Crystal; Symmetry; Case; Functional; Net magnetic moment [μB/atom]
α-O; C2/m; at 1.5 GPa; MN15-L; 1.0
GaNi2Co; P4/mmm, No. 123; -3% [001] uniaxial strain, lateral dimensions fixed; PBEsol+SOC; 0.5
RhPt2Fe; I-4m2, No. 119; at 4 gigapascals; rev-vdW-DF2; 0.9
PtRh2DyB; P4/mmm, No. 123; -; PBEsol+SOC; 1.0